First-principles data

Task: estimate the hybrid DFT (HSE06) result for interstitial Cu in InAl3As4 in P-43m (an ordered alloy, with the pure elements as reservoirs) (remark: a lower state may be missing; not checked against measurements).
Answer: formation energy (EF = Eg/2) 1.11 eV, thermodynamically stable charge state at EF = E_VBM + Eg/2 1 e, energy of formation for net charge +1 with the electron chemical potential at the VBM 0.03 eV, energy of formation for net charge 0 with the electron chemical potential at the VBM 2.10 eV and energy of formation for net charge -1 with the electron chemical potential at the VBM 4.21 eV

Q: What does rev-vdW-DF2 with HSE06 band edges give for Si-site W in silicon carbodiimide nitride (Si₂CN₄) in No. 41 (μi = μi(pure element) for every species) (remark: not checked against measurements)?
A: The formation energy (EF = Eg/2) is 4.80 eV and the thermodynamically stable charge state at EF = E_VBM + Eg/2 is 0.00 e.

Task: estimate the r2SCAN with HSE06 band edges result for Ti-site Rh in tetragonal lead titanate in No. 99 (μi = μi(pure element) for every species) (remark: not checked against measurements).
Answer: formation energy (EF = Eg/2) 7.91 eV and thermodynamically stable charge state at EF = E_VBM + Eg/2 -1 e

Task: estimate the r2SCAN+rVV10 with HSE06 band edges result for Sb-site Ca in orthorhombic antimony selenide (4c Wyckoff site, 6 Se neighbors at an average of 2.95 Å, chemical potentials referenced to the elemental phases (Δμi = 0)) (remark: not checked against measurements).
Answer: formation energy (EF = Eg/2) -3.71 eV and thermodynamically stable charge state at EF = E_VBM + Eg/2 -1 e

Q: What does r2SCAN+rVV10 with HSE06 band edges give for Bi-site Au in rhombohedral bismuth telluride in No. 166 (μi = μi(pure element) for every species) (remark: not checked against measurements)?
A: The formation energy (EF = Eg/2) is 1.14 eV and the thermodynamically stable charge state at EF = E_VBM + Eg/2 is -2 e.

Q: What does rev-vdW-DF2 with HSE06 band edges give for Cd-site In in cadmium telluride (CdTe) (μi = μi(pure element) for every species) (remark: not checked against measurements)?
A: The formation energy (EF = Eg/2) is 0.18 eV and the thermodynamically stable charge state at EF = E_VBM + Eg/2 is 1 e.

Q: What does r2SCAN+rVV10 with HSE06 band edges give for interstitial H in Al2SbAs in P-4m2 (an ordered alloy, with the pure elements as reservoirs) (remark: a lower state may be missing; not checked against measurements)?
A: The formation energy (EF = Eg/2) is 1.10 eV and the thermodynamically stable charge state at EF = E_VBM + Eg/2 is -1 e.

Task: estimate the r2SCAN with HSE06 band edges result for Al-site Hf in AlGa₇As₈ in No. 216 (ordered alloy, elemental reference states for all atomic chemical potentials) (remark: not checked against measurements).
Answer: formation energy (EF = Eg/2) 0.93 eV and thermodynamically stable charge state at EF = E_VBM + Eg/2 1 e

Task: estimate the rev-vdW-DF2 with HSE06 band edges result for Mg-site Pb in ZnMgSe₂ in No. 115 (ordered alloy, elemental reference states for all atomic chemical potentials) (remark: not checked against measurements).
Answer: formation energy (EF = Eg/2) 2.77 eV and thermodynamically stable charge state at EF = E_VBM + Eg/2 0.00 e

Task: estimate the rev-vdW-DF2 with HSE06 band edges result for Zn-site Re in ZnMgO₂ in No. 26 (ordered alloy, elemental reference states for all atomic chemical potentials) (remark: an unsure finite-size correction; not checked against measurements).
Answer: formation energy (EF = Eg/2) 2.64 eV and thermodynamically stable charge state at EF = E_VBM + Eg/2 3 e

Task: estimate the hybrid DFT (HSE06) result for Al-site Y in Al₇BN₈ in No. 8 (ordered alloy, 4b site with 4 N nearest neighbors at an average distance of 1.90 Å, chemical potentials set to those of the pure elements) (remark: a hybrid suits this metal reservoir poorly; not checked against measurements).
Answer: formation energy (EF = Eg/2) 1.13 eV and energy of formation for net charge 0 with the electron chemical potential at the VBM 1.13 eV

Q: What does hybrid DFT (HSE06) give for interstitial Au in HZO (HfZrO₄) in No. 4 (ordered alloy, elemental reference states for all atomic chemical potentials) (remark: a lower state may be missing; not checked against measurements)?
A: The formation energy (EF = Eg/2) is 7.14 eV, the thermodynamically stable charge state at EF = E_VBM + Eg/2 is 1 e, the energy of formation for net charge +4 with the electron chemical potential at the VBM is 0.47 eV, the energy of formation for net charge +3 with the electron chemical potential at the VBM is 0.76 eV, the energy of formation for net charge +1 with the electron chemical potential at the VBM is 4.27 eV and the energy of formation for net charge -1 with the electron chemical potential at the VBM is 11.15 eV.

Q: What does hybrid DFT (HSE06) give for Al-site Mo in Al₃InP₄ in No. 215 (ordered alloy, elemental reference states for all atomic chemical potentials) (remark: a hybrid suits this metal reservoir poorly; not checked against measurements)?
A: The formation energy (EF = Eg/2) is 2.90 eV, the thermodynamically stable charge state at EF = E_VBM + Eg/2 is 1 e, the energy of formation for net charge +1 with the electron chemical potential at the VBM is 1.70 eV, the energy of formation for net charge 0 with the electron chemical potential at the VBM is 2.90 eV and the energy of formation for net charge -1 with the electron chemical potential at the VBM is 4.86 eV.

Q: What does r2SCAN+rVV10 with HSE06 band edges give for interstitial Zn in rhombohedral germanium telluride (growth conditions chosen to minimise the dopant's formation energy, Zn chemical potential -0.98 eV referenced to the element) (remark: a lower state may be missing; not checked against measurements)?
A: The formation energy (EF = Eg/2) is 2.41 eV.

Task: estimate the rev-vdW-DF2 with HSE06 band edges result for interstitial Ag in YAG (YAG) (μi = μi(pure element) for every species) (remark: a lower state may be missing; not checked against measurements).
Answer: formation energy (EF = Eg/2) 5.78 eV and thermodynamically stable charge state at EF = E_VBM + Eg/2 1 e

Task: estimate the rev-vdW-DF2 with HSE06 band edges result for Be on Sb's site in stibnite Sb2S3 in Pnma (on the 4c site with 6 S neighbours at a mean 2.84 Å, with the pure elements as reservoirs) (remark: not checked against measurements).
Answer: formation energy (EF = Eg/2) -0.61 eV and thermodynamically stable charge state at EF = E_VBM + Eg/2 -1 e

Task: estimate the r2SCAN with HSE06 band edges result for Si on P's site in InAlP2 in P-4m2 (with the pure elements as reservoirs) (remark: not checked against measurements).
Answer: formation energy (EF = Eg/2) 1.97 eV and thermodynamically stable charge state at EF = E_VBM + Eg/2 -1 e

Task: estimate the rev-vdW-DF2 with HSE06 band edges result for Al-site Mo in luzonite AlGa₃As₄ in No. 215 (ordered alloy, elemental reference states for all atomic chemical potentials) (remark: not checked against measurements).
Answer: formation energy (EF = Eg/2) 3.25 eV and thermodynamically stable charge state at EF = E_VBM + Eg/2 0.00 e

Q: What does r2SCAN+rVV10 with HSE06 band edges give for Mg-site Be in CdMg₃Te₄ in No. 215 (ordered alloy, elemental reference states for all atomic chemical potentials) (remark: not checked against measurements)?
A: The formation energy (EF = Eg/2) is 1.47 eV and the thermodynamically stable charge state at EF = E_VBM + Eg/2 is 0.00 e.

Task: estimate the rev-vdW-DF2 with HSE06 band edges result for Ce-site Cd in cubic ceria (μi = μi(pure element) for every species) (remark: not checked against measurements).
Answer: formation energy (EF = Eg/2) 9.29 eV and thermodynamically stable charge state at EF = E_VBM + Eg/2 -2 e

Q: What does r2SCAN+rVV10 with HSE06 band edges give for interstitial K in tellurantimony (antimony telluride) (μi = μi(pure element) for every species) (remark: an unsure finite-size correction; a lower state may be missing; not converged with the cell's size; not checked against measurements)?
A: The formation energy (EF = Eg/2) is -0.46 eV and the thermodynamically stable charge state at EF = E_VBM + Eg/2 is 1 e.

Task: estimate the r2SCAN with HSE06 band edges result for Y-site vanadium in rhombohedral yttrium oxyfluoride (μi = μi(pure element) for every species) (remark: not checked against measurements).
Answer: formation energy (EF = Eg/2) 4.50 eV and thermodynamically stable charge state at EF = E_VBM + Eg/2 0.00 e

Task: estimate the rev-vdW-DF2 with HSE06 band edges result for interstitial Pd in zinc-blende BP in F-43m (with the pure elements as reservoirs) (remark: a lower state may be missing; not checked against measurements).
Answer: formation energy (EF = Eg/2) 5.59 eV and thermodynamically stable charge state at EF = E_VBM + Eg/2 0.00 e

Task: estimate the rev-vdW-DF2 with HSE06 band edges result for Ir on Zn's site in Zn2SnO4 in P4122 (on the 4a site with 6 O neighbours at a mean 2.13 Å, with the pure elements as reservoirs) (remark: not checked against measurements).
Answer: formation energy (EF = Eg/2) 1.80 eV and thermodynamically stable charge state at EF = E_VBM + Eg/2 1 e

Task: estimate the rev-vdW-DF2 with HSE06 band edges result for Se-site I in 2H-molybdenum diselenide in No. 194 (μi = μi(pure element) for every species) (remark: not checked against measurements).
Answer: formation energy (EF = Eg/2) 1.56 eV and thermodynamically stable charge state at EF = E_VBM + Eg/2 1 e

Q: What does hybrid DFT (HSE06) give for Te on S's site in zinc-blende CdS in F-43m (with the pure elements as reservoirs) (remark: not checked against measurements)?
A: The formation energy (EF = Eg/2) is 0.70 eV, the thermodynamically stable charge state at EF = E_VBM + Eg/2 is 0.00 e, the energy of formation for net charge +2 with the electron chemical potential at the VBM is 0.63 eV and the energy of formation for net charge 0 with the electron chemical potential at the VBM is 0.70 eV.

Q: What does r2SCAN with HSE06 band edges give for interstitial Ar in sphalerite (zinc sulfide) (μi = μi(pure element) for every species) (remark: a lower state may be missing; not checked against measurements)?
A: The formation energy (EF = Eg/2) is 4.86 eV and the thermodynamically stable charge state at EF = E_VBM + Eg/2 is 0.00 e.

Q: What does rev-vdW-DF2 with HSE06 band edges give for interstitial Mn in zinc-blende GaP in F-43m (with the pure elements as reservoirs) (remark: a lower state may be missing; not checked against measurements)?
A: The formation energy (EF = Eg/2) is 2.34 eV and the thermodynamically stable charge state at EF = E_VBM + Eg/2 is 1 e.

Q: What does rev-vdW-DF2 with HSE06 band edges give for Nb on Ti's site in rhombohedral BaTiO3 in R3m (with the pure elements as reservoirs) (remark: not checked against measurements)?
A: The formation energy (EF = Eg/2) is 0.02 eV and the thermodynamically stable charge state at EF = E_VBM + Eg/2 is 1 e.

Task: estimate the rev-vdW-DF2 with HSE06 band edges result for Ca on Ga's site in α-Ga2O3 in R-3c (with the pure elements as reservoirs) (remark: not checked against measurements).
Answer: formation energy (EF = Eg/2) -0.33 eV and thermodynamically stable charge state at EF = E_VBM + Eg/2 -1 e

Q: What does rev-vdW-DF2 with HSE06 band edges give for As-site N in Al₈SbAs₇ in No. 216 (ordered alloy, 24g site, 4 Al nearest neighbours at a mean 2.47 Å, elemental reservoirs) (remark: not checked against measurements)?
A: The formation energy (EF = Eg/2) is -0.09 eV and the thermodynamically stable charge state at EF = E_VBM + Eg/2 is 0.00 e.

Task: estimate the hybrid DFT (HSE06) result for Li-site P in trigonal lithium niobate (μi = μi(pure element) for every species) (remark: not checked against measurements).
Answer: formation energy (EF = Eg/2) -0.67 eV